Simulation summary

Ni3Pt4Cu (P4/mmm), +2% uniaxial strain along [001] by PBEsol → mean transverse normal strain -0.687 %
Nb4AlGeC2 (P-6m2) by PBEsol → formation energy per atom -0.6 eV/atom
ordered LaPd$_{2}$As$_{1.5}$Sb$_{0.5}$ (P-4m2, no. 115) by HSE06 → calculated VBM–CBM gap 0.0 eV
EuRh2 (Fd-3m), -2.4% biaxial strain in the (001) plane by BEEF-vdW → net magnetic moment μ 2.1 μB per atom
Ag2 Co1 S4 Sn1 (I-4, no. 82) by optB88-vdW → net magnetic moment μ 0.0 μB per atom
Ni5 Pd1 (P-62m, no. 189), in the MnNi$_{5}$ lattice by PET-OMat-S (machine-learned potential) → compression modulus 238 GPa
Cd1 O3 Zn2 (Cmc2$_{1}$, no. 36) by LAK → directionally averaged hole effective mass (harmonic mean) 0.469 mₑ
S5 V2 (Pmmn, no. 59) by HISS → calculated VBM–CBM gap 1.6 eV
C$_{18}$H$_{4}$Cl$_{4}$As$_{4}$S$_{4}$ (P-1, no. 2) by r²SCAN+D4 → volume 16 Å3/atom
Ti4RuRh (P4/mmm) by HSE06 → density of electronic states g(E) within roughly 0.2 eV on either side of the Fermi level 0.477 states/eV per atom
D022 VPt$_{3}$ (I4/mmm, no. 139), collinear AFM, moments changing sign from one (110) plane to the next by TM → calculated VBM–CBM gap 0.0 eV
Al2BN2P (P3m1) by HSE06 → calculated VBM–CBM gap 0.0 eV